HSE06 ΔSCF on r2SCAN+rVV10 geometries run on Si(100)-(2×1) with two H atoms per dimer, one at each end, C atom (in C9H17HfN2; bonded to H, 2 C and Hf; one of 5 alike) of the adsorbed product of the step Si-H* + HfCp(NMe2)3 → Si-Hf(C5H5)(NMe2)2* + HNMe2, surface coverage 0.85 nm⁻² (remark: not checked against measurements; the product may have lower forms) finished: C 1s chemical shift ΔE_b against C with H, 2 C and Hf neighbours in HfCp(NMe2)3 vapour = -0.32 eV
r2SCAN+rVV10 run on shorted MIM structure with cobalt-terminated CoAl(001) plates and a (001)-oriented P4mm KNbO3 insulator, 17 cation planes with NbO2 outermost, CoAl (structure type CsCl) strained to the film's in-plane cell, sharp-interface monodomain model, planes indexed across the film from the tail to the head of P (remark: not checked against measurements) finished: out-of-plane polar offset Δz(cation–anion) at cation plane 1 = 0.03 angstrom, out-of-plane polar offset Δz(cation–anion) at cation plane 2 = 0.08 angstrom, out-of-plane polar offset Δz(cation–anion) at cation plane 3 = 0.10 angstrom, out-of-plane polar offset Δz(cation–anion) at cation plane 4 = 0.06 angstrom, out-of-plane polar offset Δz(cation–anion) at cation plane 5 = 0.10 angstrom, out-of-plane polar offset Δz(cation–anion) at cation plane 6 = 0.05 angstrom
r2SCAN run on Si2W (#139), C11b structure, under hydrostatic tensile stress finished: three times the bulk modulus (3B) = 702 GPa
LAK on r2SCAN geometries run on amorphous ternary oxide containing indium and zinc in a mole ratio of 5 to 1, In atom (neighbours O at 2.06, 2.10, 2.11 and 2.12 Å; H at 2.41 Å; nearest metal In at 3.48 Å; 2.41 Å from the defect) at an O vacancy holding two H (charge +1; as two H on metals; the missing O was bonded to 3 In; nearest metals In at 2.1 Å, In at 2.1 Å, In at 2.2 Å, Zn at 3.3 Å and Zn at 3.4 Å) (remark: a learned potential made the glass; the structure isn't a minimum in HSE06; the isotropic part lacks core polarization; this form is never the stable one in HSE06) finished: A_iso(¹¹⁵In) = -102 MHz, principal value of A(¹¹⁵In) with the smallest magnitude = -95.0 MHz, principal ¹¹⁵In hyperfine coupling constant of intermediate magnitude = -105 MHz, largest-magnitude principal value of the ¹¹⁵In hyperfine tensor = -107 MHz
PBEsol run on AlNi (430) (#221), miscut from (110), not reconstructed, second most favorable edge in PBEsol at the middle of the chemical potential range, most undercoordinated atom Ni with 8 neighbors, 0.5 Al atoms per period short of the bulk-plus-terrace count (remark: not checked against measurements) finished: γ_surf (chemical potentials midway between the pure elements' limits) = 2.2 J/m2
DD-r2SCAN run on GaInO4Zn (#10), Sn incorporated on the In sublattice, cation-ordered supercell, global-minimum configuration found per charge state (remark: not checked against measurements) finished: trace of the relaxation volume tensor for q = +1, E_F at the VBM = 0.2 Å³, relaxation volume of the defect with charge +1, electron chemical potential at the CBM = 3.9 Å³, dE_f/dε_∥ ((001) biaxial strain, tension positive, charge state +1, E_F = E_VBM) = 112 meV/%, dE^f/dε under [100] uniaxial tension, charge state +1, E_F = E_V = 25 meV/%
rev-vdW-DF2//r2SCAN+rVV10 run on α-AlF3(01-12) decorated with a single added AlF3 unit, ligand transfer F* + Al(CH3)3 → CH3* + AlF(CH3)2, which hands CH3 to the added Al atom (originally bonded to 5 F), surface unit cell of 1.92 nm² (remark: r2SCAN+rVV10 missed its lab check on barriers; a higher saddle may lie on the way; much of the barrier may be the way back from a partly reacted state; the barrier may be largely the molecule's release from another site) finished: forward activation barrier starting from the adsorbed reactant = 1.38 eV, ΔE_TS (relative to the separated reactants) = -0.24 eV, reverse barrier from the adsorbed products = 2.01 eV, overall activation energy with desorption included, taken as the largest climb from any state to a later one = 1.87 eV
r2SCAN+rVV10 run on molybdenite (MoS2) (#194), K incorporated on the Mo sublattice (remark: the spin is unsure) finished: N_unpaired (q = 0) = 1, μ_K in the PAW sphere at defect charge state q = 0 = 0.01 μB
rev-vdW-DF2 run on adsorbate-free α-Al2O3(0001), ordered monolayer of the amine C12H27N (R-NH2 → RNH2*, R = dodecyl), grafting density 5.11 molecules/nm², 1 per simulation cell finished: n(gauche) for the tail bonds = 0 per cell, number of adsorbate–surface bonds averaged over the molecules = 1 per molecule, N(molecule)–Al(surface) bond length = 2.03 angstrom
r2SCAN+rVV10 run on β-phase ZrF4(100), reaction Zr* + F* + CF3COOH(g) → Zr(CF3COO)* + HF(g) at a top Zr atom (originally bonded to 6 F), surface unit cell of 1.54 nm² (remark: not checked against measurements) finished: ΔE of ligand uptake = -0.41 eV
r2SCAN molecular dynamics run on initially bare TiN(100), then modified (N replaced by O: 8.4 per nm²), recoil ejection of O from the surface, O atom 0.18 Å below the topmost atom, with 5 O-Ti bonds to the surface, 9.712 eV recoil along the outward surface normal, 0.71 nm² cell, 0 K, single trajectory finished: m(O) within the atomic spheres at t = 5.03 fs = 0.00 μB, m(O) within the atomic spheres at t = 10.28 fs = 0.00 μB, m(O) within the atomic spheres at t = 15.07 fs = 0.00 μB, m(O) within the atomic spheres at t = 21.73 fs = 0.00 μB, m(O) within the atomic spheres at t = 29.98 fs = 0.81 μB, m(O) within the atomic spheres at t = 38.29 fs = 0.95 μB
HSE06 run on anatase TiO2 (I41/amd), vacancy of Ti, charge 0, spin 1, about C1 symmetry, nucleus: O with 3 Ti at 1.87 to 2.15 Å, 3.53 Å from the atom with the most spin (remark: the state is in doubt) finished: ¹⁷O A-tensor eigenvalue of smallest magnitude = -0.09 MHz, ¹⁷O principal hyperfine coupling constant (middle by magnitude) = -0.27 MHz, ¹⁷O A-tensor eigenvalue of largest magnitude = -3.83 MHz, core-polarisation term of the isotropic ¹⁷O HFCC = 0.81 MHz
ωB97X-D3(BJ) run on gaseous ScH2(OH), name: dihydrido(hydroxo)scandium finished: Hirshfeld charge of the scandium atom = 0.73 e, Hirshfeld charge on each terminal H atom bonded to the central Sc = -0.24 e, total Hirshfeld charge on the hydroxido ligand = -0.24 e
r2SCAN run on In-Ga-Zn oxide (amorphous, 1:3:6 metal atomic ratio), O atom (bonded to 1 Ga and 3 Zn; 3.80 Å from the defect) at interstitial H (charge +1; as a hydroxyl; nearest metals Zn at 2.4 Å, Zn at 2.5 Å, Zn at 2.5 Å, Zn at 2.6 Å and Ga at 2.8 Å) (remark: such values missed their lab check; a learned potential made the glass) finished: electric quadrupole coupling constant C_Q of the O-17 nucleus = 2.51 MHz, asymmetry parameter η of the electric field gradient tensor = 0.74
r2SCAN run on oxygen vacancy near the a-HfO2/a-InGa3Zn2O8 interface, 1.7 Å deep in the a-InGa3Zn2O8 layer measured from interface 2, bonded to 2 Ga, 1 In and 1 Zn (remark: one site in one model; a nearby site is lower; a lower state of another sort isn't counted; includes a wider rearrangement of the stack; not converged with the cell's size; a lower structure may be missing; the same calculation in HSE06 missed its lab check) finished: defect effective U parameter centered on charge state +1 = -1.27 eV
r2SCAN+rVV10 run on cluster of 4 rhodium atoms on a bare (10-10)-oriented wurtzite ZnO substrate, minimum-energy configuration found, non-reacted with the surface (remark: this method missed its lab check; rests on an intact structure that is metastable against reacting with the surface; its magnetic state differs between methods) finished: reaction energy for dissociation into adsorbed fragments of 2 and 2 atoms = 1.82 eV
a collision-limit estimate on PBE0-D3(BJ) run on gas-phase reaction ScEtCl2 → ScCl2 + Et (remark: not checked against measurements) finished: log10 of the upper-bound first-order rate constant (s⁻¹) in the high-pressure limit at 200 °C = -10.7, log10 of the upper-bound first-order rate constant (s⁻¹) in the high-pressure limit at 300 °C = -5.5, log10 of the upper-bound first-order rate constant (s⁻¹) in the high-pressure limit at 400 °C = -1.9
r2SCAN+rVV10 with PBEsol's Born charges and ε∞ run on (Al, F) co-doped rutile TiO2 with 1 Al replacing Ti and 1 F replacing O in 8 formula units, most stable configuration found, (110)-oriented film coherently strained on SnO2, P1 symmetry, axes of the ideal rutile cell with a ≤ b, monodomain, 0 K, fixed strain (remark: this method missed its lab check; the cell is polar, so this may be a frozen ferroelectric's response; undoped rutile TiO2 comes out much too soft) finished: average total (electronic + ionic) dielectric constant = 53.7, static out-of-plane permittivity = 40.3, static relative permittivity along the a axis = 65.7, static dielectric constant along b = 55.8, static permittivity parallel to the c axis = 39.6
r2SCAN on r2SCAN+rVV10 geometries run on 180° domain wall on (100) in ferroelectric orthorhombic Pca2_1 ZrO2 with N substituted for O at the wall, with the tetragonal pattern reversed and the polar layers in register, charge -1, defect at (0.25, 0.75, 0.25) of the non-polar parent's cell, 3-fold O site, one defect per 51 Å² of wall (remark: not checked against measurements; uncorrected for its images' field, which can attract the wall) finished: magnitude of the defect energy difference between the two domains = 0.001 eV
HISS run on one added water molecule (whole or as two hydroxyls) in amorphous In-Ga oxide (In:Ga = 3:1), at a site beside a void where it rests at charge 0 as two hydroxyls, with O bonded to In at 2.17 Å, In at 2.21 Å, In at 2.23 Å, and O bonded to Ga at 1.86 Å, Ga at 2.17 Å, Fermi level at the conduction band minimum, against water vapour (remark: a learned potential made the glass; not checked against measurements, and a related check on crystals missed; without dispersion; one site in one model) finished: formation energy of the defect in the 0 charge state = -0.49 eV
HSE06 run on diamond (C), substitutional Al dopant, total spin moment of 2 μB in the +1 charge state and 1 μB in the 0 charge state (remark: such values missed their lab check) finished: E(q = +1, R_eq of q = 0) − E(q = +1, R_eq of q = +1) = 0.17 eV, dimensionless Huang–Rhys coupling constant S for the defect relaxing in charge state +1 from its charge 0 geometry = 1.9, accepting-mode phonon energy ħΩ for charge state +1, along the +1/0 configuration coordinate = 89 meV, accepting-mode phonon energy ħΩ for charge state 0, along the +1/0 configuration coordinate = 111 meV
ωB97M-V//ωB97X-D3(BJ) run on gaseous ZrCpF, name: (cyclopentadienyl)fluorozirconium (remark: a ground state's spin is unsure) finished: Zr 4d component of the MO hosting the attached electron after geometry relaxation of the anion = 81 %, C 2p component of the MO hosting the attached electron after geometry relaxation of the anion = 11 %, Zr 5s component of the MO hosting the attached electron after geometry relaxation of the anion = 4 %, root-mean-square radius of the excess electron's orbital at the optimized anion geometry = 1.8 angstrom
RPBE ΔSCF on r2SCAN+rVV10 geometries run on Ru(0001) with 1 ML of H in fcc sites, N atom (in C6H19N2Si, which has no bond to the surface; bonded to 2 C and Si) of reacted SiMe2(NMe2)2 (turned into C6H19N2Si (with H from the slab, with no bond to the surface)), surface coverage 0.99 nm⁻² (remark: its lab check passed, but had no case like this; other products may be lower; the hole is probably overscreened in this small cell; a charge-transfer final state, so the main line may lie higher) finished: binding energy of the N 1s photoemission line (zero at the Fermi level, calibrated using one measured line) = 400.30 eV
ωB97M-V/SMD//B3LYP-D4 with no outer waters run on aqueous conversion of [VO(H2O2)(O2)(H2O)3]⁺ (distorted pentagonal bipyramidal, singlet, ligand bound by 2 O and 1 OH, protonated at O and coordinated O) to [V(O2)2(H2O)3]⁺ (pentagonal bipyramidal, singlet, ligand bound by 4 O), balanced by liquid water; ligand, in any protonation state: peroxide (remark: not checked against measurements) finished: standard ΔG at 25 °C = 21.5 kJ mol⁻¹